{"compound": "H-passivated Si(100)-(2×1), each dimer atom bonded to one H", "system": "reaction Si-H* + BCl3 → Si-BCl2* + HCl (ligand exchange on a hydrogen-ended surface), 1.18 nm² supercell", "method": "transition-state theory on r²SCAN+rVV10", "remark": "not checked against measurements", "log10 of the reaction rate per free site in s⁻¹ from the gas at 1 Torr and 100 °C": -14.3, "log10 of the reaction rate per free site in s⁻¹ from the gas at 1 Torr and 200 °C": -10.9, "log10 of the reaction rate per free site in s⁻¹ from the gas at 1 Torr and 300 °C": -8.6, "log10 of the reaction rate per free site in s⁻¹ from the gas at 1 Torr and 400 °C": -7.0, "log10 of the rate coefficient in s⁻¹ for crossing the barrier out of the adsorbed state at 100 °C": -6.6, "log10 of the rate coefficient in s⁻¹ for crossing the barrier out of the adsorbed state at 200 °C": -2.6}